We ran r2SCAN with HSE06 band edges on an aluminum dopant on a silicon site in beta-K2SO4-type barium orthosilicate (Δμ at the growth limit of lowest defect ΔHf) (remark: further charges may be stable) and found that its formation energy ΔEf with the Fermi level at the center of the bandgap is -0.87 eV.